With PBEsol + Boltzmann transport with a constant mean free path, we obtain for epsilon-Au3In (r2SCAN structure, axes a < c < b) (remark: not checked against measurements) a relative resistivity change in a transverse magnetic field (orbital effect, averaged over three axes, B times mean free path of 100 T nm) of 2.7 %, a relative resistivity change in a transverse magnetic field (orbital effect, averaged over three axes, B times mean free path of 1000 T nm) of 50 %, an orbital Δρ∥/ρ0 averaged over three axes at Bℓ = 100 T·nm of 1.3 % and an orbital Δρ∥/ρ0 averaged over three axes at Bℓ = 1000 T·nm of 21 %. With HSE06 + Boltzmann transport with a constant mean free path, we obtain for B2 ScAg (Pm-3m) (r2SCAN structure) (remark: not checked against measurements) a relative resistivity change in a transverse magnetic field (orbital effect, averaged over three axes, B times mean free path of 100 T nm) of 1.0 %, a relative resistivity change in a transverse magnetic field (orbital effect, averaged over three axes, B times mean free path of 1000 T nm) of 20 %, an orbital Δρ∥/ρ0 averaged over three axes at Bℓ = 100 T·nm of 0.25 % and an orbital Δρ∥/ρ0 averaged over three axes at Bℓ = 1000 T·nm of 4.7 %. Calculations on HfTe3 (P21/m) (r2SCAN structure, axes b < a < c) with r²SCAN + Boltzmann transport with a constant mean free path (remark: not checked against measurements; without dispersion, so weakly bound layers or chains may lie too far apart) yield a relative resistivity change in a transverse magnetic field (orbital effect, averaged over three axes, B times mean free path of 100 T nm) of 1.7 %, a relative resistivity change in a transverse magnetic field (orbital effect, averaged over three axes, B times mean free path of 1000 T nm) of 42 %, an orbital Δρ∥/ρ0 averaged over three axes at Bℓ = 100 T·nm of 0.87 % and an orbital Δρ∥/ρ0 averaged over three axes at Bℓ = 1000 T·nm of 14 %. With HSE06 + Boltzmann transport with a constant mean free path, we obtain for ZrIn2 (I41/amd) (r2SCAN structure) (remark: not checked against measurements) a relative resistivity change in a transverse magnetic field (orbital effect, averaged over three axes, B times mean free path of 100 T nm) of 2.9 %, a relative resistivity change in a transverse magnetic field (orbital effect, averaged over three axes, B times mean free path of 1000 T nm) of 61 %, an orbital Δρ∥/ρ0 averaged over three axes at Bℓ = 100 T·nm of 1.4 % and an orbital Δρ∥/ρ0 averaged over three axes at Bℓ = 1000 T·nm of 29 %. With HSE06 + Boltzmann transport with a constant mean free path, we obtain for YRh2Ge2 (I4/mmm) (r2SCAN structure) (remark: not checked against measurements) a relative resistivity change in a transverse magnetic field (orbital effect, averaged over three axes, B times mean free path of 100 T nm) of 0.38 %, a relative resistivity change in a transverse magnetic field (orbital effect, averaged over three axes, B times mean free path of 1000 T nm) of 14 %, an orbital Δρ∥/ρ0 averaged over three axes at Bℓ = 100 T·nm of 0.18 % and an orbital Δρ∥/ρ0 averaged over three axes at Bℓ = 1000 T·nm of 9.7 %. Calculations on Li (Fm-3m) (r2SCAN structure) with PBEsol + Boltzmann transport with a constant mean free path (remark: not checked against measurements) yield a relative resistivity change in a transverse magnetic field (orbital effect, averaged over three axes, B times mean free path of 100 T nm) of 0.031 %, a relative resistivity change in a transverse magnetic field (orbital effect, averaged over three axes, B times mean free path of 1000 T nm) of 1.0 %, an orbital Δρ∥/ρ0 averaged over three axes at Bℓ = 100 T·nm of 0.047 % and an orbital Δρ∥/ρ0 averaged over three axes at Bℓ = 1000 T·nm of 1.4 %. Calculations on La2B3Cl (P-6m2) (r2SCAN structure) with r²SCAN + spin-orbit coupling + Boltzmann transport with a constant mean free path (remark: not checked against measurements) yield a relative resistivity change in a transverse magnetic field (orbital effect, averaged over three axes, B times mean free path of 100 T nm) of 3.0 %, a relative resistivity change in a transverse magnetic field (orbital effect, averaged over three axes, B times mean free path of 1000 T nm) of 83 %, an orbital Δρ∥/ρ0 averaged over three axes at Bℓ = 100 T·nm of 1.4 % and an orbital Δρ∥/ρ0 averaged over three axes at Bℓ = 1000 T·nm of 26 %. With PBEsol + Boltzmann transport with a constant mean free path, we obtain for pyrite CuS2 (r2SCAN structure) (remark: not checked against measurements) a relative resistivity change in a transverse magnetic field (orbital effect, averaged over three axes, B times mean free path of 100 T nm) of 0.63 %, a relative resistivity change in a transverse magnetic field (orbital effect, averaged over three axes, B times mean free path of 1000 T nm) of 19 %, an orbital Δρ∥/ρ0 averaged over three axes at Bℓ = 100 T·nm of 0.21 % and an orbital Δρ∥/ρ0 averaged over three axes at Bℓ = 1000 T·nm of 3.1 %. Calculations on Mo2Ni6P3 (Pmmn) (r2SCAN structure, axes a < c < b) with r²SCAN + Boltzmann transport with a constant mean free path (remark: not checked against measurements) yield a relative resistivity change in a transverse magnetic field (orbital effect, averaged over three axes, B times mean free path of 100 T nm) of 2.7 %, a relative resistivity change in a transverse magnetic field (orbital effect, averaged over three axes, B times mean free path of 1000 T nm) of 57 %, an orbital Δρ∥/ρ0 averaged over three axes at Bℓ = 100 T·nm of 1.2 % and an orbital Δρ∥/ρ0 averaged over three axes at Bℓ = 1000 T·nm of 21 %. With r²SCAN + Boltzmann transport with a constant mean free path, we obtain for cuprostibite (Cu2Sb) (r2SCAN structure) (remark: not checked against measurements) a relative resistivity change in a transverse magnetic field (orbital effect, averaged over three axes, B times mean free path of 100 T nm) of 1.1 %, a relative resistivity change in a transverse magnetic field (orbital effect, averaged over three axes, B times mean free path of 1000 T nm) of 32 %, an orbital Δρ∥/ρ0 averaged over three axes at Bℓ = 100 T·nm of 0.45 % and an orbital Δρ∥/ρ0 averaged over three axes at Bℓ = 1000 T·nm of 12 %. With r²SCAN + Boltzmann transport with a constant mean free path, we obtain for rock-salt SnSb (Fm-3m) (r2SCAN structure) (remark: not checked against measurements; without dispersion, so weakly bound layers or chains may lie too far apart) a relative resistivity change in a transverse magnetic field (orbital effect, averaged over three axes, B times mean free path of 100 T nm) of 0.92 %, a relative resistivity change in a transverse magnetic field (orbital effect, averaged over three axes, B times mean free path of 1000 T nm) of 18 %, an orbital Δρ∥/ρ0 averaged over three axes at Bℓ = 100 T·nm of 0.14 % and an orbital Δρ∥/ρ0 averaged over three axes at Bℓ = 1000 T·nm of 4.8 %. With PBEsol + Boltzmann transport with a constant mean free path, we obtain for Li5Ni3N3 (P-62m) (r2SCAN structure) (remark: not checked against measurements) a relative resistivity change in a transverse magnetic field (orbital effect, averaged over three axes, B times mean free path of 100 T nm) of 1.4 %, a relative resistivity change in a transverse magnetic field (orbital effect, averaged over three axes, B times mean free path of 1000 T nm) of 70 %, an orbital Δρ∥/ρ0 averaged over three axes at Bℓ = 100 T·nm of 0.95 % and an orbital Δρ∥/ρ0 averaged over three axes at Bℓ = 1000 T·nm of 35 %.